First-principles data

Within r²SCAN, Nb 3d core-level photoemission in Nb1 Sn2 in Fddd (reference: niobium, in space group 229) is found to have a binding energy EB (EF = 0) of 202.92 eV, a core-level ΔEb of 0.62 eV, an initial-state term of the binding energy shift ΔEB of 0.73 eV and a screening correction to the initial-state core-level shift of -0.10 eV.

Within r²SCAN, the Sn 3d core level of antiperovskite Ba3SnO in Pm-3m (reference: white tin, in space group 141) is found to have a binding energy EB (EF = 0) of 484.00 eV, a core-level ΔEb of -0.90 eV, an initial-state term of the binding energy shift ΔEB of -1.23 eV and a screening correction to the initial-state core-level shift of 0.32 eV.

Within r²SCAN, B 1s core-level photoemission in B1 Pd3 in Pnma (reference: ZrB2, in space group 191) is found to have a binding energy EB (EF = 0) of 188.55 eV, a core-level ΔEb of 0.65 eV, an initial-state term of the binding energy shift ΔEB of 1.06 eV and a screening correction to the initial-state core-level shift of -0.42 eV.

Within HSE06, Re 4f7/2 core-level photoemission in Nb1 Re1 Si1 in P-62m is found to have a binding energy EB (EF = 0) of 40.36 eV.

Cr 2p core-level photoemission in chromium monoboride in Cmcm (reference: chromium, in space group 229) was studied in r²SCAN, where its binding energy EB (EF = 0) equals 573.89 eV, its core-level ΔEb equals -0.37 eV, its initial-state term of the binding energy shift ΔEB equals 0.05 eV and its screening correction to the initial-state core-level shift equals -0.43 eV.

Rh 3d core-level photoemission in antifluorite Rh2As (reference: rhodium, in space group 225) was studied in r²SCAN, where its binding energy EB (EF = 0) equals 306.86 eV, its core-level ΔEb equals -0.34 eV, its initial-state term of the binding energy shift ΔEB equals -0.63 eV and its screening correction to the initial-state core-level shift equals 0.29 eV.

Within r²SCAN, the Pd 3d core level of Pd23Pt6Sb in I4/mmm (reference: palladium, in space group 225) is found to have a binding energy EB (EF = 0) of 335.29 eV, a core-level ΔEb of 0.21 eV, an initial-state term of the binding energy shift ΔEB of 0.08 eV and a screening correction to the initial-state core-level shift of 0.13 eV.

Within r²SCAN, the N 1s core level of Zr2InN in P63/mmc (reference: TiN, in space group 225) is found to have a binding energy EB (EF = 0) of 397.57 eV, a core-level ΔEb of 0.40 eV, an initial-state term of the binding energy shift ΔEB of 0.40 eV and a screening correction to the initial-state core-level shift of 0.00 eV.

Cr 2p core-level photoemission in Cr1 Ge1 Nb1 in P-62m (reference: chromium, in space group 229) was studied in r²SCAN, where its binding energy EB (EF = 0) equals 573.16 eV, its core-level ΔEb equals -1.10 eV, its initial-state term of the binding energy shift ΔEB equals -1.05 eV and its screening correction to the initial-state core-level shift equals -0.04 eV.

Within r²SCAN, Te 3d core-level photoemission in ordered Hg0.75Cd0.25Te in P-43m (reference: NiTe2, in space group 164) is found to have a binding energy EB (EF = 0) of 572.20 eV, a core-level ΔEb of -0.42 eV, an initial-state term of the binding energy shift ΔEB of -0.82 eV and a screening correction to the initial-state core-level shift of 0.40 eV.

Within HSE06, Al 2p3/2 core-level photoemission in fluorite-type purple plague is found to have a binding energy EB (EF = 0) of 73.10 eV.

Y 3d core-level photoemission in CrB-type YGe (reference: yttrium, in space group 194) was studied in r²SCAN, where its binding energy EB (EF = 0) equals 155.82 eV, its core-level ΔEb equals 0.02 eV, its initial-state term of the binding energy shift ΔEB equals -0.14 eV and its screening correction to the initial-state core-level shift equals 0.16 eV.

Within r²SCAN, O 1s core-level photoemission in N7 O1 Ti8 in Fm-3m (reference: IrO2, in space group 136) is found to have a binding energy EB (EF = 0) of 531.43 eV, a core-level ΔEb of 1.43 eV, an initial-state term of the binding energy shift ΔEB of 0.83 eV and a screening correction to the initial-state core-level shift of 0.60 eV.

The Ti 2p core level of Ti2Ag in I4/mmm (reference: titanium, in space group 194) was studied in r²SCAN, where its binding energy EB (EF = 0) equals 453.96 eV, its core-level ΔEb equals 0.16 eV, its initial-state term of the binding energy shift ΔEB equals 0.17 eV and its screening correction to the initial-state core-level shift equals -0.01 eV.

Within r²SCAN, the Nb 3d core level of rock-salt NbC in Fm-3m (reference: niobium, in space group 229) is found to have a binding energy EB (EF = 0) of 204.14 eV, a core-level ΔEb of 1.84 eV, an initial-state term of the binding energy shift ΔEB of 1.74 eV and a screening correction to the initial-state core-level shift of 0.10 eV.

Within HSE06, Co 2p3/2 core-level photoemission in CaF2-type cobalt disilicide is found to have a binding energy EB (EF = 0) of 776.42 eV.